Within DD-r²SCAN, the B–vacancy pair in cubic diamond (C) (in its lowest form at each charge) is found to have a relaxation volume (charge 0) of 1.8 Å³, a slope of the formation energy with tensile biaxial strain in the (001) plane (charge 0, minimum over orientations) of -130 meV/%, a slope of the formation energy with tensile biaxial strain in the (001) plane (charge 0, maximum over orientations) of -74 meV/%, a slope of the formation energy with tensile strain under uniaxial stress along [110] (charge 0, minimum over orientations) of -130 meV/% and a slope of the formation energy with tensile strain under uniaxial stress along [110] (charge 0, maximum over orientations) of 1 meV/%.